monoclinic As2CoHf4Ni in Pm
functional: r2SCAN
elastic constant C11: 304 GPa
elastic constant C12: 102 GPa
elastic constant C13: 87.7 GPa
elastic constant C22: 264 GPa
elastic constant C23: 119 GPa
elastic constant C33: 233 GPa

Ti2WSi2 in P4/mbm
functional: r2SCAN
maximum ρλ over the transport axes: 25.4 ×10⁻¹⁶ Ω m²

tetragonal Rh4ScZn8 in I4/mmm
functional: r2SCAN
modulus of rigidity (G): 57.9 GPa
E-modulus: 151 GPa
Poisson's coefficient ν: 0.31
mass per unit volume: 8.31 g/cc
incompressibility K: 130 GPa
elastic anisotropy index Aᵁ: 1.4

monoclinic GeP2S3Sc6 in C2/m
functional: r2SCAN
small-sphere absorption in water over the 400–700 nm range: 16 μm²/μm³
small-sphere absorption in water over the 700–1350 nm range: 12 μm²/μm³

orthorhombic Hf3N2Zr5 in Ibam
functional: r2SCAN
bandwidth of hyperbolic dispersion: 0.00 eV
avg. Im ε_inter for λ from 800 to 2500 nm: 43

La3Pt2B2N3 in I4/mmm
functional: r2SCAN
average atomic basin volume of lanthanum from Bader analysis: 19.7 Å3
average atomic basin volume of platinum from Bader analysis: 18.1 Å3
average atomic basin volume of boron from Bader analysis: 5.2 Å3
average atomic basin volume of nitrogen from Bader analysis: 15.9 Å3

tetragonal V3W in P4/mmm
functional: r2SCAN
CIELAB lightness L*: 79
redness (a*): -1
b*: 2
C* (CIELAB color): 2

tetragonal Ag2Al2La in P4/nmm
functional: r2SCAN
average La Bader charge: 1.53 e
average Ag Bader charge: -1.69 e
average Al Bader charge: 0.92 e

Sr2BiCuO6 in C2/m
functional: r2SCAN
average Sr Bader charge: 1.63 e
average Bi Bader charge: 2.54 e
average Cu Bader charge: 1.27 e
average O Bader charge: -1.18 e

tetragonal AlFrH8N4 in P4/n
functional: r2SCAN+rVV10
electric field gradient (EFG) Vzz at francium nuclei: 10.1 ×10²¹ V/m²
electric field gradient asymmetry η at the francium nucleus: 0.00
electric field gradient (EFG) Vzz at aluminum nuclei: -0.96 ×10²¹ V/m²
electric field gradient asymmetry η at the aluminum nucleus: 0.00
Al quadrupolar coupling constant CQ (absolute value): 3.40 MHz
highest NQR transition frequency for Al: 1.02 MHz

orthorhombic Bi2Cs2NaTl in Ibam
functional: r2SCAN+rVV10
formation energy relative to the convex hull: 0.0 meV atom⁻¹
cohesion energy: 2.16 eV per atom
mass per unit volume: 6.10 g/cc
ΔHf (incl. SOC): -0.493 eV per atom

Sc2Ti2BiSb in I4mm
functional: r2SCAN
logarithmic volume derivative of the magnetic moment: 2.73
incompressibility K: 76.3 GPa